Computed values

Cr₃MnO₆(001) slab (space group P2₁)
functional: the study of adsorption in HSE06+D4 (starting from r2SCAN's structures)
HSE06-D4 Ead of H: -0.40 eV

Mg₃Zn₅Mo₈O₃₃ (space group Pm)
functional: hybrid DFT (HSE06)
calculated energy gap: 4.58 eV

Ag₄SO₄Te (space group P2₁3)
functional: the study of doping limits (r2SCAN, against HSE06's band edges)
n-type doping limit below the conduction band minimum: -0.18 eV
p-type Fermi-level pinning energy above the valence-band maximum: 0.52 eV

SnPtHf (space group F4̄3m)
functional: DFT (r2SCAN)
theoretical density: 12.84 g/cm^3
ΔE vs. competing phases: -227 meV/atom
cohesion energy: 6.19 eV/atom

Ac₂BaS₄ (space group I4̄2d)
functional: r2SCAN+rVV10
net magnetic moment μ: 0.00 μ_B/atom

MgHfTa2O8 (space group C2/c)
functional: hybrid DFT (HSE06)
calculated energy gap: 5.92 eV

Ta₅Sn₃O₁₅ (space group Pc)
functional: DFT (r2SCAN)
calculated energy gap: 0.00 eV

Cu₃AsO₄(111) slab (space group I4̄2m)
functional: r2SCAN+rVV10
remark: perhaps lowered by a distortion
surface energy: 0.25 J/m²

ReErHoB₆(120) slab (space group Pbam)
functional: r2SCAN+rVV10
surface energy: 3.08 J/m²

tetragonal scheelite VBiO₄
functional: r2SCAN+U
shear modulus G: 47 GPa
Young's modulus: 126 GPa

Ta₂CS₂ (space group P3m1)
functional: r2SCAN+rVV10
calculated energy gap: 0.00 eV

La₄Si₂TeS (space group R3̄m)
functional: r2SCAN+rVV10
net magnetic moment μ: 0.00 μ_B/atom

TiRa₄O₆ (space group R3̄c)
functional: DFT (r2SCAN)
heat of formation: -2.86 eV/atom

Sr₂SeF₂(011̄3) slab (space group P3̄m1)
functional: DFT (r2SCAN)
surface energy: 0.52 J/m²

InScO₃ (space group R3c)
functional: DFT (r2SCAN)
heat of formation: -2.81 eV/atom

In₁₉AuBi₁₂O₄₈ (space group P1)
functional: r2SCANh
heat of formation: -1.46 eV/atom

CaPd2B (space group P6222), (11-22) surface
functional: DFT (r2SCAN)
surface energy: 1.32 J/m²

HoNaO₂ (space group R3̄m)
functional: hybrid DFT (HSE06)
remark: 4f levels left out
calculated energy gap: 5.87 eV

Sn₂Ta₉C₆ (space group P3̄1m)
functional: DFT (r2SCAN)
net magnetic moment μ: 0.00 μ_B/atom

DyKSiO₄ (space group Pnma)
functional: DFT (r2SCAN)
shear modulus G: 50 GPa
Young's modulus: 131 GPa

Al₈Re₉Si₁₀ (space group I4mm)
functional: DFT (r2SCAN)
volume per atom: 13.4 Å3/atom

AlGaLa₂O₆ (space group C2/m)
functional: r2SCAN+U
theoretical density: 6.89 g/cm^3

GaCu₂Ca₂(001) slab (space group Immm)
functional: DFT (r2SCAN)
WF: 2.13 eV

Ca3CdO4 (space group I4/mmm), (100) surface
functional: the study of adsorption in HSE06+D4 (starting from r2SCAN's structures)
remark: at this coverage
HSE06-D4 Ead of H: 0.58 eV

InAs3O6 (space group P21)
functional: DFT (r2SCAN)
net magnetic moment μ: 0.00 μ_B/atom

AlAg₂LaS₄ (space group I222)
functional: r2SCAN+rVV10
theoretical density: 4.98 g/cm^3
ΔE vs. competing phases: 55 meV/atom
cohesion energy: 4.55 eV/atom

Na2YF5 (space group Cmcm)
functional: QSGW with the vertex
vertex-corrected QSGW band gap: 12.97 eV
minimum direct band gap from QSGW with vertex corrections: 13.01 eV

Hf₅Mg₄Sc₁₁As₂₀ (space group I4/m)
functional: DFT (r2SCAN)
shear modulus G: 61 GPa
Young's modulus: 150 GPa

Ag₁₁Sb(001) slab (space group C2/m), sites: 1
functional: RPA, on RPBE's structures
E_ads(S) from the RPA: 0.19 eV

Zr₆Sc₃C₈ (space group P3̄m1)
functional: DFT (r2SCAN)
bulk modulus K: 149 GPa

Zn₂Mg₂LiNa₃F₁₂(100) slab (space group I4₁/acd)
functional: DFT (r2SCAN)
surface energy: 0.56 J/m²

GaSc₂Te(101̄0) slab (space group P6₃/mmc)
functional: DFT (r2SCAN)
WF: 4.14 eV